Calculations on CuZr<sub>4</sub>Sc [P4/mmm] with HSE06 yield a calculated E<sub>gap</sub> of 0.00 eV. Calculations on a CmCl<sub>3</sub>(10-10) slab [P6<sub>3</sub>/m] (12.7 Å thick) with BEEF-vdW yield a maximum local spin moment of 6.691 μ_B.